Crystal; System; Functional; Remark; Result
the aqueous cleavage of the Sn-O bond of Sn(OH)3-OSn(OH)3 (a cluster model of SnO2) by OH⁻; 1 further explicit water, etchant at 1 mol/L, hydrolysis; ωB97M-V/SMD//B3LYP-D4; "this method missed its lab check; the metal has fewer neighbors than in many solids, so may react far more easily than its film; the metal may hold too few waters; with so few waters the separated reactants lie too high, so the etchant seems too reactive; ωB97M-V's barriers on metals are below measured ones; forms with a further bridge, which can be much lower, were left out"; "largest free energy barrier at 25 °C measured from the reactants or any preceding minimum 47.0 kJ mol⁻¹; log10(k_Eyring/s⁻¹) per bond at 25 °C with 1 mol/L etchant 4.6"
H3PO4-assisted hydrolysis of the B–O bond in the B2O3 cluster model B(OH)2-OB(OH)2 in aqueous solution; explicit solvation by 3 further H2O, 1 mol dm⁻³ etchant, by an associative mechanism; PBE0-D3(BJ)/SMD//B3LYP-D4; this method missed its lab check; "largest free energy barrier at 25 °C measured from the reactants or any preceding minimum 44.2 kJ mol⁻¹; log10(k_Eyring/s⁻¹) per bond at 25 °C with 1 mol/L etchant 5.1"
Si–C scission (cluster: SiF3-CH3, model for: low-k OSG, etchant: aq. OH⁻); no further explicit waters, etchant at 1 mol/L, associative path; PBE0-D3(BJ)/SMD//B3LYP-D4; "this method missed its lab check; with so few waters the separated reactants lie too high, so the etchant seems too reactive"; "largest free energy barrier at 25 °C measured from the reactants or any preceding minimum 143.8 kJ mol⁻¹; log10(k_Eyring/s⁻¹) per bond at 25 °C with 1 mol/L etchant -12.4"
the aqueous cleavage of the Si-C bond of Si(OSiH3)3-CH3 (a cluster model of a low-k organosilicate) by water; 3 further explicit waters, in pure water, associative path; ωB97M-V/SMD//B3LYP-D4; this method missed its lab check; "largest free energy barrier at 25 °C measured from the reactants or any preceding minimum 206.5 kJ mol⁻¹; log10 of the per-bond transition state theory rate in s⁻¹ at 25 °C in pure H2O -23.4"
rupture of the B–O bond of B(OH)2-OSi(OH)3 (a molecular model of borosilicate glass) by the H2F3⁻ anion in water; explicit solvation by 3 further H2O, 1 mol dm⁻³ etchant, by an associative mechanism; LC-ωPBE-D3(BJ)/SMD//B3LYP-D4; this method missed its lab check; "largest free energy barrier at 25 °C measured from the reactants or any preceding minimum 42.7 kJ mol⁻¹; log10(k_Eyring/s⁻¹) per bond at 25 °C with 1 mol/L etchant 5.3"
the aqueous oxidation of the Si-H bond of Si(SiH3)(NH2)(OH)-H (a cluster model of silicon with nitrogen) by HO2⁻; 3 further explicit waters, etchant at 1 mol/L, multistep oxidation; DLPNO-CCSD(T)/CBS//B3LYP-D4 plus ωB97M-V/SMD solvation; "this method missed its lab check; probably overstates the barrier, as another protonated group would leave first"; "activation free energy at 25 °C (largest rise from the reactants or any earlier minimum, on or off the pathway) 41.7 kJ mol⁻¹; log10(k_Eyring/s⁻¹) per bond at 25 °C with 1 mol/L etchant 5.5"
B–O bond scission via acidic hydrolysis with H3O⁺(aq) in the B(OH)2–OSi(OH)3 cluster model of borosilicate glass; no further explicit waters, etchant at 1 mol/L, associative path; ωB97M-V/SMD//B3LYP-D4; "this method missed its lab check; with so few waters the separated reactants lie too high, so the etchant seems too reactive"; "largest free energy barrier at 25 °C measured from the reactants or any preceding minimum 76.5 kJ mol⁻¹; log10(k_Eyring/s⁻¹) per bond at 25 °C with 1 mol/L etchant -0.6; per-bond log_10(k_TST/L mol⁻¹ s⁻¹) at 25 °C in the dilute limit 0.9"
Ge–Si bond cleavage in GeH(SiH3)F-SiH3 (a cluster model of SiGe) by OH⁻ in aqueous solution; explicit solvation by 3 further H2O, 1 mol dm⁻³ etchant, by an associative mechanism; ωB97M-V/SMD//B3LYP-D4; "this method missed its lab check; rough, as its top isn't a saddle; a lower path may exist; ωB97M-V's barriers for Ge and SiGe are far above those from measured etch rates"; "largest free energy barrier at 25 °C measured from the reactants or any preceding minimum 153.4 kJ mol⁻¹; log10(k_Eyring/s⁻¹) per bond at 25 °C with 1 mol/L etchant -14.1; per-bond log_10(k_TST/L mol⁻¹ s⁻¹) at 25 °C in the dilute limit -12.2"
aqueous-phase oxidation by peroxyacetic acid of the Si-Si bond in silicon modeled as a SiH2(OH)-SiH2F cluster; extra explicit H2O: 3, etchant: 1 mol/L, path: alternative to lowest found, mechanism: multistep oxidation; LC-ωPBE-D3(BJ)/SMD//B3LYP-D4; this method missed its lab check; largest free energy barrier at 25 °C measured from the reactants or any preceding minimum 90.3 kJ mol⁻¹
the aqueous cleavage of the Si-N bond of SiF3-N(SiH3)2 (a cluster model of silicon nitride) by H2SO4; 3 further explicit waters, etchant at 1 mol/L, its parts already together, an alternative to the lowest path found, associative path; r2SCAN-D4/SMD//B3LYP-D4; "this method missed its lab check; rough, as a constrained structure stands in for a saddle; ωB97M-V's Si-N barriers are far below those from measured etch rates"; largest free energy barrier at 25 °C measured from the reactants or any preceding minimum 51.0 kJ mol⁻¹
aqueous Si(OH)3-SnH3 + F⁻ reaction (Si–Sn cleavage, SiGeSn cluster model); explicit solvation by 3 further H2O, 1 mol dm⁻³ etchant, by an associative mechanism; ωB97M-V/SMD//B3LYP-D4; this method missed its lab check; "largest free energy barrier at 25 °C measured from the reactants or any preceding minimum 37.4 kJ mol⁻¹; log10(k_Eyring/s⁻¹) per bond at 25 °C with 1 mol/L etchant 6.2"
breaking of the silicon-silicon bond in SiH(SiH3)(OH)-SiH3 (a molecular model of silicon) by the F⁻ ion in water; explicit solvation by 3 further H2O, 1 mol dm⁻³ etchant, by an associative mechanism; PBE0-D3(BJ)/SMD//B3LYP-D4; "this method missed its lab check; rough, as its top isn't a saddle"; "largest free energy barrier at 25 °C measured from the reactants or any preceding minimum 62.7 kJ mol⁻¹; log10(k_Eyring/s⁻¹) per bond at 25 °C with 1 mol/L etchant 1.8"
the aqueous cleavage of the Si-C bond of Si(OSiH3)(OH)2-CH3 (a cluster model of a low-k organosilicate) by acid hydrolysis with H3O⁺; 3 further explicit waters, etchant at 1 mol/L, an alternative to the lowest path found, direct path with no adduct; ωB97M-V/SMD//B3LYP-D4; "this method missed its lab check; probably too high, as the hydronium must stay beside the bond"; largest free energy barrier at 25 °C measured from the reactants or any preceding minimum 189.4 kJ mol⁻¹
H3O⁺-assisted cleavage of the Sn–O bond by HF in water for the Sn(OH)3-OSn(OH)3 cluster model of SnO2; via initial addition of the incoming ligand to the metal, 1 M etchant as a preformed complex, 3 added explicit waters; PBE0-D3(BJ)/SMD//B3LYP-D4; "this method missed its lab check; the metal has fewer neighbors than in many solids, so may react far more easily than its film; the metal may hold too few waters; ωB97M-V's barriers on metals are below measured ones; forms with a further bridge, which can be much lower, were left out"; "largest free energy barrier at 25 °C measured from the reactants or any preceding minimum 41.4 kJ mol⁻¹; log10 of the Eyring rate constant per bond (s⁻¹) at 25 °C and 1 M preassociated etchant 5.5"
wet-etch step in which F⁻(aq) cleaves the Si-Si bond of SiH(GeH3)(SiH3)-SiH3 (cluster model of SiGe); 3 extra explicit H2O, [etchant] = 1 M, associative alternative to the lowest pathway found; PBE0-D3(BJ)/SMD//B3LYP-D4; this method missed its lab check; largest free energy barrier at 25 °C measured from the reactants or any preceding minimum 134.5 kJ mol⁻¹
aqueous Si–N bond cleavage by H2O, assisted by H3PO4, in the hydrogen-rich nitride or polysilazane cluster model SiH(NH2)2-NHSiH3; 3 extra explicit H2O, [etchant] = 1 M, associative alternative to the lowest pathway found; PBE0-D3(BJ)/SMD//B3LYP-D4; "this method missed its lab check; rough, as a constrained structure stands in for a saddle; ωB97M-V's Si-N barriers are far below those from measured etch rates"; largest free energy barrier at 25 °C measured from the reactants or any preceding minimum 42.4 kJ mol⁻¹
reaction of water with SiF3–CH2CH2SiH3 (model compound for SiC or SiCO) that cleaves the Si–C linkage in aqueous solution; associative reaction in pure water with 3 more waters included explicitly; ωB97M-V/C-PCM//B3LYP-D4; this method missed its lab check; "largest free energy barrier at 25 °C measured from the reactants or any preceding minimum 155.0 kJ mol⁻¹; log10 of the per-bond transition state theory rate in s⁻¹ at 25 °C in pure H2O -14.4"
the aqueous cleavage of the B-F bond of [B(OH)2F-F]⁻ by water; 3 further explicit waters, in pure water, dissociative path; DLPNO-CCSD(T)/CBS//B3LYP-D4 plus ωB97M-V/SMD solvation; this method missed its lab check; "largest free energy barrier at 25 °C measured from the reactants or any preceding minimum 64.4 kJ mol⁻¹; log10 of the per-bond transition state theory rate in s⁻¹ at 25 °C in pure H2O 1.5"
aqueous-phase HF attack cleaving the B–O linkage of a B(OH)2-OSi(OH)3 cluster representing borosilicate glass; explicit solvation by 3 further H2O, 1 mol dm⁻³ etchant, by an associative mechanism; DLPNO-CCSD(T)/CBS//B3LYP-D4 plus ωB97M-V/SMD solvation; this method missed its lab check; "largest free energy barrier at 25 °C measured from the reactants or any preceding minimum 60.1 kJ mol⁻¹; log10(k_Eyring/s⁻¹) per bond at 25 °C with 1 mol/L etchant 2.3"
Si–O bond cleavage in Si(OH)3-OSiH3 (a cluster model of SiO2) by H2PO4⁻ in aqueous solution; explicit solvation by 3 further H2O, 1 mol dm⁻³ etchant, by an associative mechanism; r2SCAN-D4/SMD//B3LYP-D4; this method missed its lab check; "largest free energy barrier at 25 °C measured from the reactants or any preceding minimum 62.1 kJ mol⁻¹; log10(k_Eyring/s⁻¹) per bond at 25 °C with 1 mol/L etchant 1.9"
aqueous cleavage of the Ti-N bond of Ti(NH2)3-NHTi(NH2)3 (a cluster model of a nitrogen-rich nitride of Ti) by HF with H3O⁺; via initial addition of the incoming ligand to the metal, 1 M etchant as a preformed complex, 3 added explicit waters; PBE0-D3(BJ)/SMD//B3LYP-D4; "this method missed its lab check; the vibrations don't confirm a saddle; a lower path may exist; the metal has fewer neighbors than in many solids, so may react far more easily than its film; the metal may hold too few waters; ωB97M-V's barriers on metals are below measured ones; forms with a further bridge, which can be much lower, were left out"; "largest free energy barrier at 25 °C measured from the reactants or any preceding minimum 120.1 kJ mol⁻¹; log10 of the Eyring rate constant per bond (s⁻¹) at 25 °C and 1 M preassociated etchant -8.2"
Si–Ge oxidation by HO2⁻(aq) in SiGe modeled as the SiH2(GeH3)-GeH3 cluster; microsolvated by 3 additional H2O, c(etchant) = 1 mol/L, oxidation in multiple steps; PBE0-D3(BJ)/SMD//B3LYP-D4; "this method missed its lab check; ωB97M-V's barriers for Ge and SiGe are far above those from measured etch rates"; "largest free energy barrier at 25 °C measured from the reactants or any preceding minimum 47.5 kJ mol⁻¹; log10(k_Eyring/s⁻¹) per bond at 25 °C with 1 mol/L etchant 4.5"
Si(NHSiH3)2(NH2)-NH2 + H2O reaction in aqueous solution (Si–N cleavage, silicon nitride cluster model); extra explicit H2O: 3, medium: pure water, path: associative, not the lowest found; r2SCAN-D4/SMD//B3LYP-D4; "this method missed its lab check; ωB97M-V's Si-N barriers are far below those from measured etch rates"; largest free energy barrier at 25 °C measured from the reactants or any preceding minimum 69.8 kJ mol⁻¹
wet-etch step in which HBr in water breaks the Hf-O bond of the HfO2 cluster model Hf(OH)3-OHf(OH)3; via initial addition of the incoming ligand to the metal, 1 M etchant as a preformed complex, 3 added explicit waters; LC-ωPBE-D3(BJ)/SMD//B3LYP-D4; "this method missed its lab check; the metal has fewer neighbors than in many solids, so may react far more easily than its film; the metal may hold too few waters; ωB97M-V's barriers on metals are below measured ones; forms with a further bridge, which can be much lower, were left out"; "largest free energy barrier at 25 °C measured from the reactants or any preceding minimum 57.7 kJ mol⁻¹; log10 of the Eyring rate constant per bond (s⁻¹) at 25 °C and 1 M preassociated etchant 2.7"